Computed values

- Ti3Se4Te2 (P3m1): optB88-vdW density of electronic states g(E) within roughly 0.2 eV on either side of the Fermi level 0.420 states/eV per atom